β1-trinickel silicide, substitutional iridium impurity at the nickel site, 1 in 24; optB86b-vdW (remark: doubtful: it includes the strain energy of another functional's geometry); energy of substitution 0.5 eV
Ba2CaB2S6 (C2/m), substitutional phosphorus impurity at the sulfur site (site 1 of 2), 1 in 18; PBEsol; energy of substitution 2.6 eV
ordered HfAs0.5P0.5 (R-3m), substitutional tantalum impurity at the hafnium site, 1 in 32; r2SCAN; energy of substitution 1.6 eV
MgZnGa4O8 (C2/m), substitutional silicon impurity at the gallium site (4-fold site), 1 in 8; HSE06 (remark: doubtful: it includes the strain energy of another functional's geometry); energy of substitution 0.2 eV
ZnGeSn2O6 (R3), substitutional aluminum impurity at the germanium site, 1 in 4; r2SCAN; energy of substitution -4.9 eV
Ta3W2Mo2P7 (P3m1), substitutional manganese impurity at the tungsten site (site 1 of 2), 1 in 6; HSE06 (remark: doubtful: it includes the strain energy of another functional's geometry); energy of substitution 2.2 eV
HgZn2SSe2 (Pm), substitutional gallium impurity at the zinc site (site 2 of 4), 1 in 8; vdW-DF2; energy of substitution 0.8 eV
Ca4Zr3TaN8 (R-3m), substitutional tungsten impurity at the zirconium site, 1 in 6; PBEsol; energy of substitution 3.3 eV
Sn6AsTe3S2 (C2/m), Ga substituting for Sn (site 1 of 2), 1 in 18; PBEsol; energy of substitution 0.3 eV
Ru2NiCu (P4/mmm), substitutional iron impurity at the copper site, 1 in 9; r2SCAN+rVV10 (remark: doubtful: the cells may be in different spin or electronic states, so their differences needn't come from the stated change); energy of substitution -0.6 eV
LiSc2NbN4 (Fmm2), C substituting for N (next to 1 Li, 1 Nb and 4 Sc), 1 in 16; MACE-MPA-0 (machine-learned potential); energy of substitution 3.1 eV
CoAlGe (P4/nmm), substitutional tin impurity at the germanium site, 1 in 8; LDA (remark: doubtful: it includes the strain energy of another functional's geometry); energy of substitution 0.7 eV
Sc3Pd2Ge4 (C2/m), substitutional arsenic impurity at the germanium site (9-fold site), 1 in 12; r2SCAN-L (remark: doubtful: it includes the strain energy of another functional's geometry); energy of substitution -0.3 eV
AgC2N2H4S (P-1), substitutional phosphorus impurity at the nitrogen site (2-fold site), 1 in 12; PET-OMAD-S (machine-learned potential); energy of substitution 1.5 eV
AgAlO2 (P63/mmc), Pb substituting for Ag, 1 in 8; optB86b-vdW (remark: doubtful: it includes the strain energy of another functional's geometry); energy of substitution 0.3 eV
Ca4InSb (P4/mmm), substitutional tin impurity at the antimony site, 1 in 4; PET-MAD-S 1.6 (machine-learned potential); energy of substitution 1.2 eV
Cd2SnSiAs4 (I-4), substitutional lead impurity at the tin site, 1 in 4; PBEsol+D3(BJ) (remark: doubtful: it includes the strain energy of another functional's geometry); energy of substitution 0.8 eV
CsCuS (Cmcm), Se substituting for S, 1 in 12; SOGGA (remark: doubtful: it includes the strain energy of another functional's geometry); energy of substitution 0.3 eV
MnCoPtZn (F-43m), substitutional gallium impurity at the cobalt site, 1 in 8; PET-OMat-S (machine-learned potential); energy of substitution -0.1 eV
CaLaAl2Si2 (P-3m1), substitutional zirconium impurity at the calcium site, 1 in 4; PET-OMAD-S (machine-learned potential); energy of substitution 0.1 eV
Ba2MnO3 (C2/c), substitutional lanthanum impurity at the barium site (site 2 of 2), 1 in 8; PBEsol (remark: not the ground state); energy of substitution -0.5 eV
Ba2PtPd3Ga4 (C222), substitutional lithium impurity at the gallium site (site 2 of 3), 1 in 12; PET-OMat-S (machine-learned potential); energy of substitution 0.2 eV
MgCd2SSe2 (P3m1), substitutional bismuth impurity at the selenium site (next to 3 Cd and 3 Mg), 1 in 18; PET-OMat-S (machine-learned potential); energy of substitution 2.8 eV
HfPtS2Se2 (P-3m1), substitutional antimony impurity at the selenium site, 1 in 8; MS0 (remark: doubtful: it includes the strain energy of another functional's geometry); energy of substitution 1.0 eV
BaZnGa (P63/mmc), substitutional cesium impurity at the barium site, 1 in 8; vdW-DF2 (remark: doubtful: it includes the strain energy of another functional's geometry); energy of substitution 1.2 eV
AgCd2InS4 (I-42m), Al substituting for In, 1 in 5; TM (remark: doubtful: it includes the strain energy of another functional's geometry); energy of substitution -1.3 eV
inverse perovskite Sr3SnO, substitutional silver impurity at the strontium site, 1 in 24; HSE06 (remark: doubtful); energy of substitution 2.0 eV
In7NP6 (Cm), Sb substituting for P (site 3 of 3), 1 in 12; HSE06 (remark: doubtful: it includes the strain energy of another functional's geometry); energy of substitution 0.7 eV
6R-tantalum(IV) selenide (R3m), substitutional germanium impurity at the selenium site (site 1 of 4), 1 in 16; HSE06+D3(BJ) (remark: doubtful: the cells may differ in a second way, such as a distortion that only some of them made, so their differences needn't come from the stated change); energy of substitution 2.2 eV
Ta5Mo3 (Pmm2), Nb substituting for Mo (next to 2 Mo and 6 Ta), 1 in 12; optB88-vdW (remark: doubtful: it includes the strain energy of another functional's geometry); energy of substitution 0.4 eV
Cd2Zn4SeTe5 (P1), substitutional antimony impurity at the zinc site (site 1 of 4), 1 in 8; PBEsol; energy of substitution 2.1 eV
Hf3TiS4Se4 (P-3m1), Br substituting for S (site 2 of 2), 1 in 12; r2SCAN+rVV10; energy of substitution 0.4 eV